DFT results

With Stillinger-Weber (force field), we obtain for Cd$_4$SSe$_3$ (R3m) ((0001) in-plane biaxial strain of -2%) an energy relative to the unstrained cell of 8.310 meV/atom and a mean in-plane stress, positive in tension of -2.536 GPa.
With r²SCAN, we obtain for B$_2$PAs (Pmc2$_1$) ((001) in-plane biaxial strain of +2.4%) an energy relative to the unstrained cell of 18.76 meV/atom and a mean in-plane stress, positive in tension of 9.413 GPa.
Calculations on zinc-blende mercury(II) telluride (under biaxial strain of -4.5% in the (001) plane, other dimensions fixed) with BEEF-vdW yield an energy relative to the unstrained cell of 34.64 meV/atom and a mean in-plane stress, positive in tension of -3.593 GPa.
With MACE-MPA-0 (machine-learned potential), we obtain for nickel disilicide (Fm-3m) ((110) in-plane biaxial strain of +0.75%) an energy relative to the unstrained cell of 1.010 meV/atom and a mean in-plane stress, positive in tension of 1.575 GPa.
Calculations on CaMgSeS (Amm2) ([010] axis strained uniaxially by -2.4%) with PBEsol yield an energy relative to the unstrained cell of 2.715 meV/atom and a uniaxial stress, positive in tension of -1.570 GPa.
Calculations on MgHgZn$_2$S$_4$ (R3m) ((0001) in-plane biaxial strain of +1.2%) with r²SCAN yield an energy relative to the unstrained cell of 2.274 meV/atom and a mean in-plane stress, positive in tension of 1.372 GPa.
Calculations on GaBAs$_2$ (P3m1) (under biaxial strain of +2.4% in the (0001) plane, other dimensions fixed) with TM yield an energy relative to the unstrained cell of 13.24 meV/atom and a mean in-plane stress, positive in tension of 4.983 GPa.
With HSE06, we obtain for Cu$_2$HgSnSe$_2$Te$_2$ (Fmm2) ([010] axis strained uniaxially by -0.5%) an energy relative to the unstrained cell of 0.126 meV/atom and a uniaxial stress, positive in tension of -0.293 GPa.